Simulation summary

1. ordered W0.5Mo0.5 [Cmmm, No. 65]: RPBE (remark: doubtful: it includes the strain energy of another functional's geometry) E_f 0.02 eV per atom
2. Li2ZnSi2O6 [P2, No. 3]: MACE-MPA-0 (machine-learned potential) E_f -2.52 eV per atom
3. calcium diantimonide (CaSb2) [P21/m, No. 11]: PBE E_f -0.62 eV per atom
4. Mg3Cu5 [Amm2, No. 38]: PBE (remark: doubtful: it includes the strain energy of another functional's geometry) E_f -0.04 eV per atom
5. Sc3Al2N5 [Immm]: LDA (remark: doubtful: it includes the strain energy of another functional's geometry) E_f -1.96 eV per atom
6. TaV2Co6Ni3 [R-3m, No. 166]: SevenNet-0 (machine-learned potential) E_f -0.21 eV per atom
7. ScSbGa2YN5 [Imm2, No. 44]: PBEsol E_f -0.59 eV per atom
8. ZrSnS4 [P2/m, No. 10]: rev-vdW-DF2 E_f -1.04 eV per atom
9. Ga2AlP3 [P3m1, No. 156]: PET-OMAD-S (machine-learned potential) E_f -0.46 eV per atom
10. Ta3Co2WMo3 [R3]: MACE-MPA-0 (machine-learned potential) E_f 0.09 eV per atom
11. Fe2CoNi [P4/mmm]: LDA E_f 0.09 eV per atom
12. MgCd2Zn3O6 [R3]: SevenNet-0 (machine-learned potential) E_f -1.50 eV per atom
13. ZrTeSe, freestanding sheet: r2SCAN+rVV10 (remark: doubtful: it includes the strain energy of another functional's geometry) E_f -1.21 eV per atom
14. magnesium germanium nitride (MgGeN2) [R-3m, No. 166]: revTPSS (remark: doubtful: it includes the strain energy of another functional's geometry) E_f -0.45 eV per atom
15. W14TaMo [I-42m, No. 121]: r2SCAN+rVV10 (remark: doubtful: it includes the strain energy of another functional's geometry) E_f 0.09 eV per atom
16. SnGeSi4 [Imm2]: SevenNet-l3i5 (machine-learned potential) E_f 0.11 eV per atom
17. AlSe [C2/m], sheet, 1 layer: rev-vdW-DF2 E_f -0.61 eV per atom
18. ordered Sn0.25Si0.5Ge0.25 [Fmm2, No. 42]: PW91 E_f 0.18 eV per atom
19. ZrTi2N3 [Immm, No. 71]: PBE E_f -1.70 eV per atom
20. Rh3Te4 [C2/m, No. 12]: AM05 (remark: doubtful: it includes the strain energy of another functional's geometry) E_f -0.27 eV per atom
21. FeMoSi2 [P21]: r2SCAN+rVV10 (remark: doubtful: it includes the strain energy of another functional's geometry) E_f -0.24 eV per atom
22. Al2SeS [R3m]: PET-OMAD-S (machine-learned potential) (remark: doubtful: it includes the strain energy of another functional's geometry) E_f -0.75 eV per atom
23. Li3AlGa2O6 [C2/m]: PBEsol E_f -2.15 eV per atom
24. Rh3Se8 [R-3, No. 148]: revPBE (remark: doubtful: it includes the strain energy of another functional's geometry) E_f -0.26 eV per atom